First-principles data

| Compound | Space group | Case | Functional | Remark | Largest spin moment on one atom [μB] |
|---|---|---|---|---|---|
| Na$_{2}$MnP$_{2}$O$_{7}$ | P$\bar{1}$ | - | r2SCAN+rVV10 | - | 4.426 |
| ZrTiSe$_{2}$Te$_{2}$ | - | $\mathrm{Sc_{Zr}}$ defect in a sheet, site fraction 1/12 | GGA-PBEsol | - | 0.087 |
| Co2AgCu | I4/mmm | - | HSE | doubtful: the cells may be in different spin or electronic states, so their differences needn't come from the stated change | 2.217 |
| TiCl$_{3}$ | - | free-standing 2D crystal | HSEsol | - | 0.887 |
| (001)-oriented VNbO$_{4}$ surface | C2/m | 12.5 Å thin film | r²SCAN | - | 1.553 |
| Rb$_{2}$VAs$_{2}$ | Ibam | - | GGA-PBEsol | doubtful: it relaxed to a cell whose proportions differ from the given one's by over 8% | 1.145 |
| CrTi$_{2}$Te$_{4}$ | - | (110) slab, film thickness ~7 Å, plane indexed on the ordered lattice, S replacing the outermost Te atoms | r²SCAN | - | 3.674 |
| Mn$_{2}$RhSe$_{4}$ | P1 | - | HSE | - | 4.453 |